DFT results

Within hybrid DFT (HSE06), IrSn4 (space group C2/m, monoclinic) is found to have a density of states within about 0.4 eV of the Fermi level of 0.275 states/eV per atom.
FeSiTi (space group Pnma, orthorhombic) was studied in DFT (r2SCAN), where its density of states within about 0.4 eV of the Fermi level equals 0.401 states/eV per atom.
V_Pt^{0} (4-fold site) in Ge2Pt2Y (space group P4/nmm, tetragonal) (supercell size: 30 atoms) was studied in DFT (PBEsol), where its density of states within about 0.4 eV of the Fermi level equals 0.479 states/eV per atom.
In5MnRh6 (space group Cmmm, orthorhombic) was studied in DFT (PBEsol), where its density of states within about 0.4 eV of the Fermi level equals 0.398 states/eV per atom, its spin polarisation near the Fermi level equals 2.28 % and its largest spin moment on one atom equals 3.803 μB.
V_Ni^{0} in AgNiSr3 (space group P-1, triclinic) (supercell size: 30 atoms) was studied in DFT (PBEsol), where its density of states within about 0.4 eV of the Fermi level equals 0.827 states/eV per atom.
A neutral Zr-on-Cu antisite in HfZr2Cu (space group P4/mmm) (32-atom cell) was studied in HISS, where its density of states within about 0.4 eV of the Fermi level equals 0.811 states/eV per atom.
MgNZr3 (space group Pmmm, orthorhombic) was studied in DFT (PBEsol), where its density of states within about 0.4 eV of the Fermi level equals 0.637 states/eV per atom.
Within BLYP+U, Y6VO12 (space group R-3) is found to have a density of states within about 0.4 eV of the Fermi level of 0.604 states/eV per atom.
Within DFT (r2SCAN), V_Sc^{0} (next to 8 Mg and 6 Sc) in CaMg5Sc4 (space group P4/mmm, tetragonal) (supercell size: 40 atoms) is found to have a density of states within about 0.4 eV of the Fermi level of 0.982 states/eV per atom.
Zn_Ag in Ag2Au3Bi3 (space group P63/mcm, hexagonal) (substitution level 1/8) was studied in DFT (PBEsol), where its density of states within about 0.4 eV of the Fermi level equals 0.370 states/eV per atom.
Within MS0, PtPd4Se8 (space group R-3m) is found to have a density of states within about 0.4 eV of the Fermi level of 0.349 states/eV per atom.
Within hybrid DFT (HSE06), V_Ni^{0} in Ag2Cu4Ni (space group I4mm, tetragonal) (supercell size: 35 atoms) is found to have a density of states within about 0.4 eV of the Fermi level of 0.246 states/eV per atom.
Pt_Sb in permingeatite (Cu3SbSe4) (substitution level 1/4) was studied in DFT (r2SCAN), where its density of states within about 0.4 eV of the Fermi level equals 0.385 states/eV per atom.
Li_Mo in CGaMo2 MAX phase (substitution level 1/16) was studied in optB88-vdW, where its density of states within about 0.4 eV of the Fermi level equals 0.554 states/eV per atom.
Zn_Al in AlAu (space group Pnma, orthorhombic) (with 12.5% zinc) was studied in DFT (PBEsol), where its density of states within about 0.4 eV of the Fermi level equals 0.230 states/eV per atom.
V_Pd^{0} in Ni6PdW (space group P4/mmm, tetragonal) (supercell size: 32 atoms) was studied in DFT (r2SCAN), where its density of states within about 0.4 eV of the Fermi level equals 0.967 states/eV per atom, its spin polarisation near the Fermi level equals -25.19 %, its net spin moment of the cell equals 3.444 μB and its largest spin moment on one atom equals 0.577 μB.
Within hybrid DFT (HSE06), V_Mo^{0} (site 2 of 8) in Ge4Mo9Si2W (space group P1, triclinic) (supercell size: 32 atoms) is found to have a density of states within about 0.4 eV of the Fermi level of 0.441 states/eV per atom.
Within DFT (r2SCAN), a neutral Ir vacancy (8-fold site) in Ir6CoGa5 (space group Immm) (24-atom cell) is found to have a density of states within about 0.4 eV of the Fermi level of 0.307 states/eV per atom, a spin polarisation near the Fermi level of -13.38 %, a net spin moment of the cell of 4.75 μB and a largest spin moment on one atom of 2.048 μB.
Ga_C (site 2 of 2) in CSi7 (space group Cm, monoclinic) (substitution level 1/4) was studied in WC, where its density of states within about 0.4 eV of the Fermi level equals 0.145 states/eV per atom.
Within r2SCAN+D3(BJ)-ATM+SOC, Mo substituting for Nb in A15 Nb3Sn (space group Pm-3n) (1 in 24) is found to have a density of states within about 0.4 eV of the Fermi level of 1.060 states/eV per atom.
Within DFT-LDA, Mn_Co in AlCoFeNi (space group F-43m, cubic) (substitution level 1/8) is found to have a density of states within about 0.4 eV of the Fermi level of 1.048 states/eV per atom, a spin polarisation near the Fermi level of -50.24 % and a largest spin moment on one atom of 2.567 μB.
Ta_Sc in AgSc2Zn (space group P4/mmm, tetragonal) (substitution level 1/16) was studied in DFT (PBEsol), where its density of states within about 0.4 eV of the Fermi level equals 0.896 states/eV per atom.
B6Fe5Ni (space group Amm2, orthorhombic) was studied in DFT (r2SCAN), where its density of states within about 0.4 eV of the Fermi level equals 0.446 states/eV per atom, its spin polarisation near the Fermi level equals -40.00 % and its largest spin moment on one atom equals 2.115 μB.
Within HSE12s, Ag_Au (next to 6 Al and 4 Au) in Al2Au3 (space group Pnma, orthorhombic) (substitution level 1/24) is found to have a density of states within about 0.4 eV of the Fermi level of 0.199 states/eV per atom.